{"formula": "YPd2AgGa2", "sg": "P-3m1", "xc": "WC", "density of states N(E) averaged over approximately E_F ± 0.2 eV [states/eV per atom]": 0.439}